[DFT (r2SCAN)] grain boundary diffusion of Cl along the Σ5 (310)[001] symmetric tilt grain boundary in fcc Rh (remark: this method missed its lab check): energy of substitutional Cl above the most favourable Cl configuration there = 0.00 eV, excess energy of the Cl_Rh–V_Rh defect complex over the most favorable Cl state there = 0.42 eV, relative energy of the Cl interstitial or interstitialcy, referenced to the most stable Cl state there = 0.36 eV
[DFT (r2SCAN)] Cl interface diffusion at the Rh(111) ∥ TaN(0001) CSL interface (WC-type TaN, N termination), matched at 16:13 surface cells, rotated by 13.9°, TaN strained by 1.5% and 1.5% (remark: this method missed its lab check; an idealized interface): energy of substitutional Cl above the most favourable Cl configuration there = 0.13 eV, excess energy of the Cl_Rh–V_Rh defect complex over the most favorable Cl state there = 0.00 eV